Crystal & Case & Method & Remark & Fraction of sites for which q = +1 is the stable charge state [%] \\
\hline
single H trapped at an O vacancy in amorphous In–Hf–O with an In:Hf cation ratio of 5:1 & 7 sites able to capture electrons sampled, EF − E_CBM = 0 & HSE06 (relaxed in HSE06) & a learned potential made the glass; not checked against measurements & 100 \\